Simulation summary

## gas-phase oxidative addition MoCp(CO)(NO) + HCl → MoHCpCl(CO)(NO)
transition-state theory with Eckart tunneling on PW6B95-D3(BJ)//ωB97X-D3(BJ) (ωB97X-V for some structures) results
remark: the same calculation in ωB97M-V missed its lab check on rates; in ωB97M-V at 300 °C it's limited by collisions, so only an upper bound; overstated, as the saddle lies below the reactants; may be far slower at low pressure
log10 k at 100 °C (high-pressure limit, k in cm³ molecule⁻¹ s⁻¹): -9.4
log10 k at 200 °C (high-pressure limit, k in cm³ molecule⁻¹ s⁻¹): -9.4
log10 k at 300 °C (high-pressure limit, k in cm³ molecule⁻¹ s⁻¹): -9.3
log10 k at 400 °C (high-pressure limit, k in cm³ molecule⁻¹ s⁻¹): -9.3

## homogeneous gas-phase protolytic reaction between TaCl$_5$ and HI producing TaCl$_4$I and HCl
transition-state theory with Eckart tunneling on PW6B95-D3(BJ)//ωB97X-D3(BJ) results
remark: the same calculation in ωB97M-V missed its lab check on rates
log10 k at 100 °C (high-pressure limit, k in cm³ molecule⁻¹ s⁻¹): -16.7
log10 k at 200 °C (high-pressure limit, k in cm³ molecule⁻¹ s⁻¹): -15.9
log10 k at 300 °C (high-pressure limit, k in cm³ molecule⁻¹ s⁻¹): -15.4
log10 k at 400 °C (high-pressure limit, k in cm³ molecule⁻¹ s⁻¹): -15.0

## gas-phase ligand exchange Pt(CH3)2(cod) + SiH2Cl2 → Pt(CH3)(cod)Cl + SiH2ClCH3, cod: 1,5-cyclooctadiene
transition-state theory with Eckart tunneling on ωB97M-V//ωB97X-D3(BJ) results
remark: not checked against measurements; part of the path wasn't followed, so the barrier may be higher
log10 k at 100 °C (high-pressure limit, k in cm³ molecule⁻¹ s⁻¹): -32.3
log10 k at 200 °C (high-pressure limit, k in cm³ molecule⁻¹ s⁻¹): -28.9
log10 k at 300 °C (high-pressure limit, k in cm³ molecule⁻¹ s⁻¹): -26.7
log10 k at 400 °C (high-pressure limit, k in cm³ molecule⁻¹ s⁻¹): -25.1

## gas-phase oxidative addition MoCp2 + NH3 → MoH(NH2)Cp2
transition-state theory with Eckart tunneling on PW6B95-D3(BJ)//ωB97X-D3(BJ) results
remark: the same calculation in ωB97M-V missed its lab check on rates; needs a change of spin, so may be far slower; may be far slower at low pressure
log10 of the HPL rate coefficient (cm³ molecule⁻¹ s⁻¹) on the singlet PES at 100 °C: -23.3
log10 of the HPL rate coefficient (cm³ molecule⁻¹ s⁻¹) on the singlet PES at 200 °C: -21.4
log10 of the HPL rate coefficient (cm³ molecule⁻¹ s⁻¹) on the singlet PES at 300 °C: -20.2
log10 of the HPL rate coefficient (cm³ molecule⁻¹ s⁻¹) on the singlet PES at 400 °C: -19.2

## the gas-phase reaction Si(OCH3)3(CH2CH2CH3) + SiH3NHSiH3 → Si(OCH3)2(N(SiH3)2)(CH2CH2CH3) + CH3OH, second reactant: a molecular model of an imide bridge; surface modeled: silicon nitride
transition-state theory with Eckart tunneling on PW6B95-D3(BJ)//ωB97X-D3(BJ) results
remark: not checked against measurements
log10 k at 100 °C (high-pressure limit, k in cm³ molecule⁻¹ s⁻¹): -35.1
log10 k at 200 °C (high-pressure limit, k in cm³ molecule⁻¹ s⁻¹): -31.3
log10 k at 300 °C (high-pressure limit, k in cm³ molecule⁻¹ s⁻¹): -28.8
log10 k at 400 °C (high-pressure limit, k in cm³ molecule⁻¹ s⁻¹): -27.0

## gas-phase reaction RuO4 + Si(NH2)4 → RuO3(NHSi(NH2)3)(OH), second reactant: a molecular model of an amino group; surface modeled: silicon nitride
transition-state theory with Eckart tunneling on PBE0-D3(BJ)//ωB97X-D3(BJ) results
remark: not checked against measurements; spin-contaminated; part of the path wasn't followed, so the barrier may be higher
log10 k at 100 °C (high-pressure limit, k in cm³ molecule⁻¹ s⁻¹): -29.5
log10 k at 200 °C (high-pressure limit, k in cm³ molecule⁻¹ s⁻¹): -26.2
log10 k at 300 °C (high-pressure limit, k in cm³ molecule⁻¹ s⁻¹): -24.0
log10 k at 400 °C (high-pressure limit, k in cm³ molecule⁻¹ s⁻¹): -22.4

## gas-phase ligand exchange SiCl4 + Al(N(CH3)2)3 → SiCl3N(CH3)2 + Al(N(CH3)2)2Cl
transition-state theory with Eckart tunneling on r²SCAN-D4//ωB97X-D3(BJ) results
remark: not checked against measurements
log10 k at 100 °C (high-pressure limit, k in cm³ molecule⁻¹ s⁻¹): -17.4
log10 k at 200 °C (high-pressure limit, k in cm³ molecule⁻¹ s⁻¹): -17.0
log10 k at 300 °C (high-pressure limit, k in cm³ molecule⁻¹ s⁻¹): -16.7
log10 k at 400 °C (high-pressure limit, k in cm³ molecule⁻¹ s⁻¹): -16.4

## gas-phase protolysis IrCp(CO)2 + HCOOH → Ir(HCOO)(CO)2 + CpH
transition-state theory with Eckart tunneling on ωB97M-V//ωB97X-D3(BJ) results
remark: this method missed its lab check on rates; part of the path wasn't followed, so the barrier may be higher
log10 k at 100 °C (high-pressure limit, k in cm³ molecule⁻¹ s⁻¹): -28.6
log10 k at 200 °C (high-pressure limit, k in cm³ molecule⁻¹ s⁻¹): -25.8
log10 k at 300 °C (high-pressure limit, k in cm³ molecule⁻¹ s⁻¹): -23.9
log10 k at 400 °C (high-pressure limit, k in cm³ molecule⁻¹ s⁻¹): -22.6